Cu2SiTe3 (P42/mnm, tetragonal) | HSE06 hybrid DFT | volume: 28 Å³/atom
Sc3GeSe2 (Immm, orthorhombic) | r²SCAN+rVV10 | volume: 20 Å³/atom
ScHfInN (P-3m1, trigonal) | DFT (PBEsol) | volume: 17 Å³/atom
SiNOF5 (P1) | r²SCAN+rVV10 | volume: 13 Å³/atom